Simulation summary

simple cubic Ge [Pm-3m], (001) surface, 16.3 Å film
functional: DFT-r2SCAN
density of states within about 0.2 eV of the Fermi level: 0.429 states/eV per atom

niobium monophosphide [#187]
functional: DFT-PBE
density of states within about 0.2 eV of the Fermi level: 0.252 states/eV per atom
mean Fermi velocity: 3.165 10⁵ m/s

Ni₂GaBi(010) surface [#26], 18.0-Å-thick slab
functional: DFT-PBEsol
density of states within about 0.2 eV of the Fermi level: 0.426 states/eV per atom

NbSe2 [P63/mmc], sheet, 1 layer
functional: PBE+D3(BJ)
density of states within about 0.2 eV of the Fermi level: 0.889 states/eV per atom

ScSb, (001) film, about 12 Å thick, with Al for the outermost Sc
functional: DFT-PBE
density of states within about 0.2 eV of the Fermi level: 0.426 states/eV per atom

W2C [Pbcn], (010) surface, 12.1 Å film
functional: RPBE
density of states within about 0.2 eV of the Fermi level: 0.531 states/eV per atom

CoNiSi₄ [#166]
functional: WC
density of states within about 0.2 eV of the Fermi level: 0.179 states/eV per atom

omega-zirconium(0001) surface [#191], 14.5-Å-thick slab
functional: AM05
density of states within about 0.2 eV of the Fermi level: 1.210 states/eV per atom

NiCu₃ [#47]
functional: DFT-PBE
remark: doubtful
density of states within about 0.2 eV of the Fermi level: 0.509 states/eV per atom

LuAl₃(0001) surface [#194], 4.6-Å-thick slab
functional: BLYP
remark: doubtful
density of states within about 0.2 eV of the Fermi level: 0.441 states/eV per atom

HfSeTe [#156]
functional: DFT (LDA)
density of states within about 0.2 eV of the Fermi level: 0.227 states/eV per atom

C54-titanium disilicide(100) surface, 7.2-Å-thick slab
functional: DFT-r2SCAN
density of states within about 0.2 eV of the Fermi level: 0.598 states/eV per atom